Simulation summary

When ordered W₀.₅Mo₀.₅N (space group #156) (+1.2% biaxial strain in the (0001) plane) is calculated with GGA-PBE, the volume is 12 Å³/atom.
We ran GFN1-xTB (tight binding) on ordered Si₀.₅Ge₀.₅ (space group #44) (-2.25% biaxial strain in the (100) plane, other dimensions held) and found that its energy relative to the unstrained cell is 14.19 meV/atom and its mean in-plane stress, positive in tension is -4.598 GPa.
We ran MACE-MPA-0 (machine-learned potential) on ordered ScIn₀.₅Al₀.₅O₃ (space group #146) and found that its lowest optical phonon at the zone centre (negative if imaginary) is 165.3 cm⁻¹.
We ran WC on SiO2 (space group Ima2) (remark: doubtful) and found that its hole mass (harmonic mean over directions) is 3.528 m_e.